Q: What does optB88-vdW//rev-vdW-DF2 give for N2* on tmm-precovered Ru(0001) (2.9 tmm/nm²) (1.02 nm² cell, tmm: trimethylenemethane) (remark: the same calculation in rev-vdW-DF2 missed its lab check on clean surfaces)?
A: The E_ads (negative if bound) is -0.39 eV and the ΔΔE_ads vs. clean surface (positive = weaker binding) is 0.34 eV.